Crystal & Space group & System & Functional & DOS within ~0.2 eV of E$_F$ [states/eV per atom] \\
\hline
(001)-oriented orthorhombic TiIn surface & Pmma & 10.2 Å thin film & GGA-PBEsol & 1.498 \\
tetragonal YPd$_2$Sn$_2$ & P4/nmm & - & GGA-PBEsol & 0.554 \\